Calculated properties

As2K4PSbSn4 (space group Cm)
functional: r2SCAN
average distance between Sn and its 3 nearest neighbours: 2.755 Å